First-principles data

Compound	Space group	Case	Method	Remark	Result	experiment
Al4PAs2Sb	P-42m	-	SCAN+rVV10	-	formation energy -0.5 eV/atom	-
hexagonal barium lithium silicide BaLiSi	P6_3/mmc, hexagonal	-	PBEsol	-	wavenumber of the lowest-lying optical phonon at the Brillouin zone centre (negative if imaginary) 64.03 cm-1	-
cubic tungsten zinc oxide W2ZnO4	Fd-3m, cubic	(111)-plane biaxial strain: -1.5%	r2SCAN	without LO-TO splitting	highest-frequency Γ mode without LO–TO splitting 758 cm-1	-
rhombohedral C2MgO6Pb	R-3, rhombohedral	-	HSE06	-	computed smallest direct gap 5.908 eV	-
monoclinic ordered Mg0.5Zn0.5O	Cm, monoclinic	-	GW (G0W0@PBE)	-	computed VBM–CBM gap 3.7 eV	Mg0.5Zn0.5O (alloy): band gap = 4.5 eV (film)
Zr2PdZn3In2	P-4m2	-	MACE-MPA-0 (machine-learned potential)	without LO-TO splitting	highest-frequency Γ mode without LO–TO splitting 202 cm-1	-
tetragonal beryllium lithium chloride BeLi2Cl4	I-42m, tetragonal	at the lattice parameters of BeLi2Br4	HSE06	-	computed smallest direct gap 7.008 eV	-
rhombohedral potassium thallium tin bromide KTlSn2Br6	R3, rhombohedral	-	vdW-DF-cx	doubtful: it relaxed to a cell whose proportions differ from the given one's by over 8%	electron effective mass m* 1.02 m_e	-
orthorhombic magnesium mercury beryllium sulfide MgHgBeS3	Imm2, orthorhombic	(001)-plane biaxial strain: -1.5%	HSE06	-	cell volume per atom 20 Å³/atom	-
B2 cobalt monosilicide	-	-	HSE06	-	magnetic moment per atom 0.5 μ_B/atom	-
CuF3	C2/m	-	r2SCAN+D3(BJ)	-	magnetic moment per atom 0.5 μ_B/atom	-
monoclinic Ag2GeHgS3Te	Cm, monoclinic	+3% biaxial (001) strain at constant perpendicular cell length	SevenNet-0 (machine-learned potential)	-	wavenumber of the lowest-lying optical phonon at the Brillouin zone centre (negative if imaginary) 23.07 cm-1	-